{"formula": "interstitial H near the interface of Al2O3 on In-terminated InP(001)", "case": "4.4 Å into the amorphous Al2O3 from interface 1, the upper cation-terminated (001) face of InP against Al2O3, bonded to 1 O at charge +1, bonded to 2 Al at charge -1", "xc": "r2SCAN", "remark": "one site in one model; a metastable level in HSE06; the same calculation in HSE06 missed its lab check", "(0/-1) charge transition level above the VBM of InP [eV]": 0.34}